Computed values

Task: estimate the the study of a defect (r²SCAN, against HSE06's band edges) result for Ni at the Cu position in Be5Cu4Li6S20SiSn4 (I-4).
Answer: mid-gap defect formation energy in the most favourable chemical-potential limit 0.86 eV